Computed values

the aqueous cleavage of the Si-C bond of SiF-CH2 at a corner of the cage Si4(CH2)6, whose other corners bear H (a cluster model of SiC) by F⁻, 3 further explicit waters, etchant at 1 mol/L, associative path
functional: LC-ωPBE-D3(BJ)/SMD//B3LYP-D4
remark: this method missed its lab check
Gibbs energy barrier at 25 °C (largest rise from the reactants or any minimum reached first): 187.0 kJ/mol
log10 of the Eyring rate per bond in s⁻¹ (25 °C, 1 mol/L of etchant): -20.0

the aqueous cleavage of the Si-H bond of SiH(SiH3)2-H (a cluster model of silicon) by HF2⁻, 6 further explicit waters, etchant at 1 mol/L, associative path
functional: r2SCAN-D4/SMD//B3LYP-D4
remark: this method missed its lab check
Gibbs energy barrier at 25 °C (largest rise from the reactants or any minimum reached first): 85.4 kJ/mol
log10 of the Eyring rate per bond in s⁻¹ (25 °C, 1 mol/L of etchant): -2.2

the aqueous oxidation of the Si-Si bond of Si(OSiH3)(SiH3)(OH)-SiH3 (a cluster model of silicon with oxygen) by H2O2, 3 further explicit waters, etchant at 1 mol/L, an alternative to the lowest path found, multistep oxidation
functional: ωB97M-V/SMD//B3LYP-D4
remark: this method missed its lab check
Gibbs energy barrier at 25 °C (largest rise from the reactants or any minimum reached first): 105.7 kJ/mol

aqueous cleavage of the B-O bond of [BF3-OH]⁻ by HF with H3O⁺, direct mechanism with no adduct intermediate, 3 additional explicit waters, preformed etchant complex at 1 mol/L
functional: ωB97M-V/C-PCM//B3LYP-D4
remark: this method missed its lab check
Gibbs energy barrier at 25 °C (largest rise from the reactants or any minimum reached first): 63.5 kJ/mol
log10 of the Eyring rate per bond in s⁻¹ (25 °C, 1 mol/L of preassociated etchant): 1.7

H2O2-induced oxidation in water of the Ge–Si linkage in a GeH3–SiH3 cluster representing SiGe, 3 additional explicit water molecules, 1 M etchant, stepwise oxidation
functional: LC-ωPBE-D3(BJ)/SMD//B3LYP-D4
remark: this method missed its lab check; ωB97M-V's barriers for Ge and SiGe are far above those from measured etch rates
Gibbs energy barrier at 25 °C (largest rise from the reactants or any minimum reached first): 157.1 kJ/mol
log10 of the Eyring rate per bond in s⁻¹ (25 °C, 1 mol/L of etchant): -14.7

cleavage of the Si–Ge bond by aqueous F⁻ in the SiH2(OH)-Ge(SiH3)3 cluster model of SiGe, plus 3 explicit H2O, etchant conc. 1 M, proceeding associatively
functional: ωB97M-V/C-PCM//B3LYP-D4
remark: this method missed its lab check; ωB97M-V's barriers for Ge and SiGe are far above those from measured etch rates
Gibbs energy barrier at 25 °C (largest rise from the reactants or any minimum reached first): 45.1 kJ/mol
log10 of the Eyring rate per bond in s⁻¹ (25 °C, 1 mol/L of etchant): 4.9

aqueous oxidation of the Si-H bond of Si(NH2)3-H (a cluster model of hydrogen-rich nitride or polysilazane) by H2O2, 3 addl. explicit H2O, 1 M etchant, alt. path (not lowest found), stepwise oxidation
functional: DLPNO-CCSD(T)/CBS//B3LYP-D4 plus ωB97M-V/SMD solvation
remark: this method missed its lab check; the vibrations don't confirm a saddle
Gibbs energy barrier at 25 °C (largest rise from the reactants or any minimum reached first): 65.3 kJ/mol

aqueous Ga(OH)2(H2O)-PH2 + HCl reaction (Ga–P cleavage, GaP cluster model), microsolvated by 3 additional H2O, c(preassociated etchant) = 1 mol/L, entering ligand first adds to the metal center
functional: PBE0-D3(BJ)/SMD//B3LYP-D4
remark: this method missed its lab check; the metal has fewer neighbors than in many solids, so may react far more easily than its film; the metal may hold too few waters; ωB97M-V's barriers on metals are below measured ones
Gibbs energy barrier at 25 °C (largest rise from the reactants or any minimum reached first): 60.9 kJ/mol
log10 of the Eyring rate per bond in s⁻¹ (25 °C, 1 mol/L of preassociated etchant): 2.1

Ge–H bond scission by OH⁻(aq) in the SiGe model cluster Ge(SiH3)F2–H, 3 additional explicit H₂O, etchant at 1 mol L⁻¹, alternative pathway (associative) rather than the lowest found
functional: r2SCAN-D4/SMD//B3LYP-D4
remark: this method missed its lab check; rough, as a constrained structure stands in for a saddle; ωB97M-V's barriers for Ge and SiGe are far above those from measured etch rates
Gibbs energy barrier at 25 °C (largest rise from the reactants or any minimum reached first): 113.8 kJ/mol

cleavage of the Mo–O bond by aqueous F⁻ in the MoO2(OH)-OMoO2OH cluster model of MoO3, microsolvated by 3 extra waters, 1 mol/L etchant, metal binds the entering ligand first
functional: r2SCAN-D4/SMD//B3LYP-D4
remark: this method missed its lab check; the vibrations don't confirm a saddle; the metal has fewer neighbors than in many solids, so may react far more easily than its film; the metal may hold too few waters; ωB97M-V's barriers on metals are below measured ones; forms with a further bridge, which can be much lower, were left out
Gibbs energy barrier at 25 °C (largest rise from the reactants or any minimum reached first): 21.5 kJ/mol
log10 of the Eyring rate per bond in s⁻¹ (25 °C, 1 mol/L of etchant): 9.0

aqueous cleavage of the Hf-O bond of Hf(OH)3-OAl(OH)2(H2O) (a cluster model of doped or mixed HfO2) by acid hydrolysis with H3O⁺, 3 extra explicit H2O, [etchant] = 1 M, hydrolysis pathway
functional: ωB97M-V/C-PCM//B3LYP-D4
remark: this method missed its lab check; the metal has fewer neighbors than in many solids, so may react far more easily than its film; the metal may hold too few waters; ωB97M-V's barriers on metals are below measured ones; forms with a further bridge, which can be much lower, were left out
Gibbs energy barrier at 25 °C (largest rise from the reactants or any minimum reached first): 53.2 kJ/mol
log10 of the Eyring rate per bond in s⁻¹ (25 °C, 1 mol/L of etchant): 3.5

wet-etch reaction in which aqueous F⁻ breaks the Si-Si bond of silicon modeled as a Si(OH)3-SiH3 cluster, no further explicit waters, etchant at 1 mol/L, associative path
functional: DLPNO-CCSD(T)/CBS//B3LYP-D4 plus ωB97M-V/SMD solvation
remark: this method missed its lab check; with so few waters the separated reactants lie too high, so the etchant seems too reactive
Gibbs energy barrier at 25 °C (largest rise from the reactants or any minimum reached first): 20.8 kJ/mol
log10 of the Eyring rate per bond in s⁻¹ (25 °C, 1 mol/L of etchant): 9.1

H3O⁺-assisted hydrolysis of Ga(OH)2(H2O)–PH2 (a cluster mimicking GaP) at the Ga–P bond in water, no further explicit waters, etchant at 1 mol/L, hydrolysis
functional: ωB97M-V/SMD//B3LYP-D4
remark: this method missed its lab check; the metal has fewer neighbors than in many solids, so may react far more easily than its film; the metal may hold too few waters; with so few waters the separated reactants lie too high, so the etchant seems too reactive; ωB97M-V's barriers on metals are below measured ones
Gibbs energy barrier at 25 °C (largest rise from the reactants or any minimum reached first): 84.6 kJ/mol
log10 of the Eyring rate per bond in s⁻¹ (25 °C, 1 mol/L of etchant): -2.0

cleavage of the Si–O bond by aqueous F⁻ in the Si(OSiH3)(OH)F-OSiH3 cluster model of SiO2, plus 3 explicit H2O, etchant conc. 1 M, proceeding associatively
functional: DLPNO-CCSD(T)/CBS//B3LYP-D4 plus ωB97M-V/SMD solvation
remark: this method missed its lab check
Gibbs energy barrier at 25 °C (largest rise from the reactants or any minimum reached first): 75.4 kJ/mol
log10 of the Eyring rate per bond in s⁻¹ (25 °C, 1 mol/L of etchant): -0.4

the aqueous cleavage of the Si-O bond of SiF2-O in the ring SiF2O(SiH2O)4 (a cluster model of SiO2) by acid hydrolysis with H3O⁺, 3 further explicit waters, etchant at 1 mol/L, an alternative to the lowest path found, associative path
functional: LC-ωPBE-D3(BJ)/SMD//B3LYP-D4
remark: this method missed its lab check; probably too high, as the hydronium must stay beside the bond
Gibbs energy barrier at 25 °C (largest rise from the reactants or any minimum reached first): 78.8 kJ/mol

oxidation of the Si–Si bond in the silicon cluster model SiH(SiH3)F-SiH3 by HO2⁻ in aqueous solution, 3 additional explicit water molecules, 1 M etchant, stepwise oxidation
functional: ωB97M-V/SMD//B3LYP-D4
remark: this method missed its lab check; rough, as its top isn't a saddle
Gibbs energy barrier at 25 °C (largest rise from the reactants or any minimum reached first, even off the path): 35.8 kJ/mol
log10 of the Eyring rate per bond in s⁻¹ (25 °C, 1 mol/L of etchant): 6.5
log10 of the second-order Eyring rate constant per bond in L mol⁻¹ s⁻¹ (25 °C, dilute limit): 9.4